Calculated properties

[DFT-r2SCAN] SiC (carborundum) (space group F-43m), 90° partial dislocation of Shockley type, Burgers vector 1/6⟨112⟩, line along ⟨110⟩, glide plane (111), core structure: glide set, with the single-period reconstruction, dipole array with cores 15 Å apart (remark: not checked against measurements): smallest Si-C bond distance at the C core of the dislocation = 1.82 angstrom, d_max(Si–C) at the C core = 1.99 angstrom, length of the C-C bond at the C dislocation core = 1.71 angstrom
[rev-vdW-DF2//PBE0-D3(BJ)] gas-phase reaction Al(C2H5)2Cl → AlH(C2H5)Cl + C2H4 (remark: the same calculation in ωB97M-V missed its lab check): 298 K enthalpy of reaction = 116.9 kJ/mol
[DD-r2SCAN] corundum (aluminum(III) oxide), Ta at the Al position (Ta_Al), in its lowest form at each charge (remark: the supercell may bias an open shell's anisotropy; not checked against measurements): linear strain dependence of the formation energy under in-plane biaxial tension on (001), defect charge +1, Fermi level pinned at the valence band edge = -192 meV/%, lowest slope of formation energy vs. tensile strain among defect orientations, uniaxial stress along [100], charge +1, Fermi level at the valence band maximum = -83 meV/%, max ∂E_form/∂ε for [100] uniaxial stress, tension positive, maximum taken over orientations, charge state q = +1, εF = VBM = -47 meV/%
[DFT-HSE06] ferroelectric orthorhombic hafnium(IV) oxide, W at the Hf position (W_Hf), in its lowest form at each charge (remark: the supercell may bias an open shell's anisotropy; not checked against measurements): linear strain dependence of the formation energy under in-plane biaxial tension on (001), defect charge +1, Fermi level pinned at the valence band edge = 84 meV/%, formation energy strain slope, uniaxial tension ∥ [100], q = +1, EF − E_VBM = 0 = 4 meV/%
[rev-vdW-DF2] the reaction CH3CCH* → CH2CCH* + H* on Al/Ir-terminated IrAl(110) (remark: this method missed its lab check): forward barrier Ea,fwd, referenced to the adsorbed reactant = 1.10 eV, transition-state energy relative to the gas-phase reactant = -1.59 eV
[HSE06-D3(BJ)//r2SCAN+rVV10] SiO2(101) (α-cristobalite) with 4.9 F nm⁻², reaction Si* + F* + Hacnac(g) → Si(acnac)* + HF(g) (acnac = 4-iminopent-2-en-2-olate) at a top Si atom (originally bonded to 3 O and 1 F), 1.63 nm² cell (remark: not checked against measurements): ΔE_uptake of the ligand = 0.20 eV
[HSE06-D3(BJ)//r2SCAN+rVV10] a-Si3N4 surface bearing 4.3 NH2 groups and 4.3 NH groups per nm², tetrakis(dimethylamido)hafnium adsorbed on a full inhibitor layer of benzotriazole (bound by benzotriazole + NH2* → C6H4N3* + NH3; 3.4 per nm²), less one molecule per cell,, 1.16 nm² cell (remark: not checked against measurements; one patch of a glass that a learned potential made; the slab has a lower form): adsorption energy of the intact molecule, negative when bound = -1.10 eV
[PBEsol on r2SCAN geometries] Re (rhenium) (space group P63/mmc), Rh replacing Re at the I2 fault, (0001) plane, (remark: not checked against measurements): E_seg at the site nearest the fault plane, negative for binding = 0.207 eV, E_seg at the most stable site near the fault, negative for binding = -0.008 eV
[r2SCAN+rVV10] Sc-doped wurtzite GaN with Sc on 29.2% of cation sites, stress-free, one quasi-random Ga34Sc14N48 cell, uniform polarization reversal through the layered hexagonal structure (remark: not checked against measurements): ferroelectric switching barrier = 234.9 meV per formula unit, E_reversed − E_initial (dopants fixed in place) = 1.3 meV per formula unit
[rev-vdW-DF2] Al_S point defect in suspended monolayer 2H-WS2 (remark: such values missed their lab check): charge-state transition level (+1/0) referenced to the VBM = 0.54 eV, charge-state transition level (+1/0) under the CBM = 1.32 eV, CTL (+1/0) w.r.t. vacuum = -5.39 eV, charge-state transition level (0/-1) referenced to the VBM = 1.30 eV, charge-state transition level (0/-1) under the CBM = 0.57 eV, CTL (0/-1) w.r.t. vacuum = -4.63 eV
[PBEsol on rescaled r2SCAN geometries] Si (space group Fd-3m), cleavage through a sheet of Ge on Si sites in the (111) plane, 1.95 Ge per nm² or 1 per 4 primitive cells of the plane, neutral cell, cut between atomic planes 2.36 Å apart (remark: not checked against measurements): W_sep(with Ge) − W_sep(pure) per Ge atom for rigid cleavage = -0.18 eV, maximum traction under rigid separation (estimated at the r2SCAN peak-traction opening) = 21.0 GPa, estimated change in peak cohesive stress (σ_max − σ_max,pure)/σ_max,pure at the r2SCAN peak-traction opening = -1.9 %
[ωB97X-D3(BJ)] gaseous Re(OH)3⁺, quartet, cation of: trihydroxorhenium (remark: a ground state's spin is unsure): center-to-ligand Re-O separation = 1.823 angstrom, O–Re–O valence angle = 120 °
[B3LYP-D4/C-PCM] fifth intermediate in the aqueous cleavage of the Si-N bond of Si(NH2)3-NH2 (a cluster model of silicon nitride) by H3PO4 with H3O⁺, 3 further explicit waters, etchant at 1 mol/L, its parts already together, associative path; at this point: adduct: Si–N distance to the leaving group = 1.811 angstrom
[PBEsol ΔSCF on r2SCAN+rVV10 geometries] clean Rh(111), Xe atom (bonded to Rh of the surface) of reacted XeF2 (split into Xe (on Rh) and 2 × F (on Rh)), coverage 1.01 per nm² (remark: its lab check passed, but had no case like this; other products may be lower): Xe 3d5/2 binding energy (referenced to the Fermi level, calibrated to one measured line) = 669.71 eV
[CCSD(T)//ωB97X-D3(BJ)] the gas-phase dissociation InMe2Et → InMe2 + C2H5 (remark: not checked against measurements): dissociation energy at 0 K = 2.51 eV
[rev-vdW-DF2] gaseous Ga(BH4)(Me)2, from the crystal with space group P212121, 4 formula units per primitive cell: molecular dipole moment = 2.72 D, lowest harmonic vibrational wavenumber = 43 cm⁻¹, mean r(Ga–C) = 1.955 angstrom, mean r(Ga–B) = 2.228 angstrom
[DFT-r2SCAN] a-InGaZnO (In:Ga:Zn = 1:3:2), O atom (bonded to 1 In, 1 Ga and 1 Zn; 2.84 Å from the defect) at an O vacancy holding two H (charge 0; as two H on metals; the missing O was bonded to 2 Ga and 1 Zn; nearest metals Ga at 1.9 Å, Ga at 2.0 Å, Zn at 2.2 Å, Ga at 3.1 Å and Ga at 3.2 Å) (remark: not checked against measurements; a learned potential made the glass; with the core hole its sign may differ): initial-state chemical shift of the O 1s binding energy from its mean in the defect-free film = -0.30 eV, initial-state chemical shift of the O 1s XPS binding energy from the same atom's defect-free value = -0.25 eV
[DFT-r2SCAN] amorphous InGaZnO4 of low density (5.53 g/cm³), Ga atom (bonded to 4 O; to 5 O without the defect; 3.81 Å from the defect) at an O vacancy holding one H (charge -1; as H on metal; the missing O was bonded to 1 In and 2 Ga; nearest metals Ga at 1.6 Å, In at 2.3 Å, Ga at 2.6 Å, Zn at 3.5 Å and Ga at 3.5 Å) (remark: such values missed their lab check; a learned potential made the glass; metals trap two of the electrons, and in HSE06 such forms are almost never as stable as charge +1; includes a lasting rearrangement of the glass): ⁷¹Ga NMR quadrupolar coupling parameter C_Q = -16.8 MHz, asymmetry parameter of the nuclear quadrupole interaction = 0.05
[rev-vdW-DF2] Cu(111)/double-layer graphene coincidence interface containing Zr, one solute atom per 0.66 nm², matched at 12:13 surface cells, rotated by 16.1°, graphene strained by -1.5% and -1.5% (remark: not checked against measurements; an idealized interface, with no sites tried inside the graphene): E_seg,min (from a bulk Cu substitutional site, negative if bound) = -0.85 eV
[HSE06//r2SCAN+rVV10] monolayer MoS2 with 5.7 S per nm² replaced by O, reaction S(surface) + H2O(g) → O(surface) + H2S(g), 1.40 nm² cell (remark: not checked against measurements): mean reaction energy between zero coverage and this coverage = 1.52 eV, average reaction energy from 2.9 per nm² to this coverage = 1.59 eV
[transition-state theory with Eckart tunneling on r2SCAN-D4//ωB97X-D3(BJ)] protonolysis reaction TaCl5 + (CH3)2NNH2 → Ta(CH3N(CH3)NH)Cl4 + HCl in the gas phase (remark: the same calculation in ωB97M-V missed its lab check on rates): log₁₀[k∞(100 °C)/(cm³ molec⁻¹ s⁻¹)] = -14.1, log₁₀[k∞(200 °C)/(cm³ molec⁻¹ s⁻¹)] = -14.4, log₁₀[k∞(300 °C)/(cm³ molec⁻¹ s⁻¹)] = -14.5, log₁₀[k∞(400 °C)/(cm³ molec⁻¹ s⁻¹)] = -14.5
[r2SCAN+rVV10//rev-vdW-DF2] C2H4(ads) on RhAl(110), mixed Al–Rh termination, 1.01 nm² cell (remark: not checked against measurements; a forced packing, past saturation): average adsorption energy per adsorbate at a coverage of 6.9 nm⁻² (negative if bound) = -0.63 eV, average adsorption energy per adsorbate at a coverage of 7.9 nm⁻² (negative if bound) = -0.33 eV
[DFT-r2SCAN] P63mc phase of GaN incorporating 1.2×10²¹ Be atoms per cm³ in place of 2.78% of its Ga atoms, periodic array of neutral dopants, at the undoped r2SCAN lattice, no spin-orbit coupling (remark: the same calculation in HSE06 missed its lab check): optical band gap widening = 0.286 eV, optical (conductivity) effective mass of holes = 1.48 m0, intraband plasma frequency = 1.07 eV
[DFT-PBEsol] W (space group Im-3m), in tension along [110], other stresses relaxed (remark: not checked against measurements; in r2SCAN an instability sets in before the peak): nominal tensile strain at the stress maximum = 30 %
[RPBE//rev-vdW-DF2] RuO(OH)* fragmentation step giving RuO* + OH* on an Ru(0001) slab: forward barrier Ea,fwd, referenced to the adsorbed reactant = 0.74 eV
[RPBE + transition-state theory with r2SCAN vibrations] Ta2Si (ditantalum silicide) (space group I4/mcm), tantalum–silicon divacancy (remark: the same calculation in r2SCAN missed its lab check on diffusion in compounds): log10 of the basal-plane defect diffusion coefficient in cm²/s at 300 °C = -13.9
[ωB97M-V/SMD//B3LYP-D4 with 12 explicit outer waters and a learned potential's vibrations] aqueous conversion of [HfF(OH)(H2O)5]²⁺ (capped trigonal prismatic, singlet) to [HfF(OH)(H2O)6]²⁺ (dodecahedral, singlet), balanced by liquid water (remark: not checked against measurements; unsure by about 10 kJ/mol): standard Gibbs energy difference (products − reactants) at 25 °C = 6.0 kJ/mol
[rev-vdW-DF2] Co(CH3N(CH3)CH2CHN(CH3)CH3) adsorbed on Si-terminated CoSi2(111): sum of net atomic Bader charges over the adsorbate = 0.06 e, work function change upon adsorption at one adsorbate per 1.12 nm² = -2.01 eV, harmonic ν_max of the adsorbate = 3058 cm⁻¹
[r2SCAN on r2SCAN+rVV10 geometries] bare AlN(10-10), surface N atom (bonded to 3 Al, and to Ti of the adsorbate; level with the adsorbate-free surface's top heavy atom; one of 2 alike) beside intact adsorbed TiCl4, coverage 1.08 per nm² (remark: partly dissociated, with a bond stretched by over 18%): Q_Bader of N (ground state) = -2.00 e, Bader charge on N in the core-hole state, including the charge of the hole = -1.61 e
[rev-vdW-DF2 on r2SCAN+rVV10 geometries] Si27C18O45H54 supercell representing low-k OSG (SiCOH) with 2 terminal methyls per 3 Si, reaction Si-O + HCl → Si-Cl + H-O of one molecule with one Si-O bond, mean over 3 typical bonds (remark: barely checked against measurements; the glass is a bond-switching model; probably about 0.2 eV too low, to judge by coupled cluster on molecules): transition-state energy relative to the gas-phase molecule and pristine glass = 1.23 eV, barrier height from the molecule's lowest-energy configuration adjacent to the bond = 1.59 eV
[r2SCAN+rVV10] initially bare Ir(100), after adsorbing 20.4 H per nm², reaction 1/2 H2(g) → H(surface), 1.18 nm² cell (remark: this method missed its lab check): mean reaction energy between zero coverage and this coverage = -0.71 eV, average reaction energy from 13.6 per nm² to this coverage = -0.47 eV
[r2SCAN+rVV10//rev-vdW-DF2] dissociation of adsorbed HCHO into adsorbed HCO and H on Mo(321) (remark: not checked against measurements): reaction energy for separately adsorbed reactants and products = -0.45 eV